Computed values

With r²SCAN, we obtain for a (101̄1)-oriented surface of hexagonal C40 titanium disilicide a surface energy of 1.60 J/m2.
With r2SCAN+rVV10, we obtain for In₂BiTe (space group #166) a density of 7.90 g/cm³, an energy above competing phases of 48 meV/atom, a cohesive energy of 2.78 eV/atom and a states at Fermi level of 0.35 per eV per atom.
Calculations on a (301)-oriented surface of Ni₄Cu₄Al (space group #139) with r²SCAN (remark: on (301), O next to Al, H to Al and Ni) yield a barrier to splitting gaseous H2O in r2SCAN of 0.03 eV, a barrier to splitting adsorbed H2O in r2SCAN of 0.50 eV and a transition-state energy for splitting H2O in r2SCAN of 0.03 eV.
Calculations on the (12-1) surface of Au5Al6O12 (space group P2/m) with r²SCAN yield a surface energy of 1.12 J/m2.